{"compound": "amorphous InGaZnO4 of low density (5.24 g/cm³)", "system": "O atom (bonded to 1 In, 1 Ga and 1 Zn; 3.20 Å from the defect) at interstitial H (charge -1; as a hydroxyl; nearest metals Zn at 2.4 Å, In at 2.6 Å, In at 3.0 Å, Ga at 3.2 Å and Ga at 3.2 Å)", "method": "DFT (r2SCAN)", "remark": "such values missed their lab check; a learned potential made the glass; metals trap two of the electrons, and in HSE06 such forms are almost never as stable as charge +1; includes a lasting rearrangement of the glass", "electric quadrupole coupling constant C_Q of the O-17 nucleus [MHz]": 5.06, "EFG tensor asymmetry": 0.22}